{"compound": "a free-standing (011) film of 8 cation layers cut from polar orthorhombic (Pca21) HfO2", "system": "polar axis c, at -1.5% biaxial strain, with 1 × (OH⁻ added on the positive face and H⁺ added on the negative face) per 36 Å² cell", "method": "PBEsol on r²SCAN+rVV10 geometries", "remark": "not checked against measurements", "surface energy (mean of both faces, relative to the equally strained crystal and free H2O at 0 K) [J/m2]": 1.1, "energy relative to the bulk monoclinic (P21/c) phase without strain and free H2O at 0 K [meV per cation]": 395.5, "energy of the equally strained crystal that it was cut from relative to the bulk monoclinic (P21/c) phase without strain [meV per cation]": 78.7}
{"compound": "titanium mononitride (TiN)", "space_group": "Fm-3m", "system": "(331) surface, unreconstructed stepped surface with N-terminated (111) terraces, edge termination ranked second in stability by PBEsol at midpoint chemical potentials, minimum coordination number 2 (on N), N-enriched by 0.33 atoms per period vs. bulk and terraces", "method": "DFT-PBEsol", "remark": "not checked against measurements; may include a rearrangement that the flat terrace's cell can't make", "surface energy (chemical potentials midway between the pure elements' limits) [J/m2]": 5.4}
{"compound": "ruthenium aluminide (RuAl)", "space_group": "Pm-3m", "system": "crystal surface cut parallel to the (6 -1 1) plane, unreconstructed, vicinal to Al-ended (100), second lowest-energy edge termination in PBEsol at midway chemical potentials, whose least coordinated atom is Al with 4 neighbours, with 1 more Al atom per period than the crystal and its terraces would have", "method": "r²SCAN+rVV10 on rescaled PBEsol geometries", "remark": "not checked against measurements", "surface energy (chemical potentials midway between the pure elements' limits) [J/m2]": 2.1}
{"compound": "dinickel silicide (Ni2Si)", "space_group": "Pnma", "system": "(101) surface, outer planes as cut: Si/Si/Ni/Ni at depths of 0.0/0.8/1.1/1.4 Å, axes: 5.0 × 3.7 × 7.0 Å", "method": "optB88-vdW//rev-vdW-DF2", "remark": "not checked against measurements", "surface energy (at mid-range chemical potentials) [J/m2]": 2.0}